DFT results

Within GGA-PBEsol, cubic Hg2MgSr (space group No. 225) is found to have a D_calc of 8.48 g/cc and a Fermi-level density of states of 0.58 per eV per atom.

Within r2SCAN+rVV10, tetragonal Pt4CsSi4 (space group No. 87) is found to have a D_calc of 10.16 g/cc, an energy relative to the most stable decomposition products of -26 meV atom⁻¹, a cohesive energy of 5.60 eV per atom and a Fermi-level density of states of 0.13 per eV per atom.

KCaSb (space group P4/nmm) was studied in r2SCAN+rVV10, where its D_calc equals 2.90 g/cc, its energy relative to the most stable decomposition products equals 12 meV atom⁻¹ and its cohesive energy equals 2.95 eV per atom.

Measurements on OsP2 (Pnnm) find a density of 9.541 g/cm³ (x-ray). Within r²SCAN, monoclinic OsP2 (space group No. 11) (without spin polarization) is found to have a D_calc of 8.65 g/cc and a cohesive energy of 5.33 eV per atom.

Within r²SCAN, hexagonal BeHfSi (space group No. 194) is found to have a D_calc of 8.52 g/cc, an energy relative to the most stable decomposition products of -89 meV atom⁻¹, a cohesive energy of 5.63 eV per atom and a Fermi-level density of states of 0.12 per eV per atom.

Within r²SCAN, tetragonal CoSmCaO4 (space group No. 107) is found to have a D_calc of 6.43 g/cc.

Within r²SCAN, tetragonal Nb2TiGe (space group No. 131) is found to have a D_calc of 7.60 g/cc, an energy relative to the most stable decomposition products of 113 meV atom⁻¹, a cohesive energy of 5.71 eV per atom and a Fermi-level density of states of 1.22 per eV per atom.

Within r²SCAN, RbKSnO2 (space group P21/m) is found to have a D_calc of 3.66 g/cc, an energy relative to the most stable decomposition products of 44 meV atom⁻¹ and a cohesive energy of 3.58 eV per atom.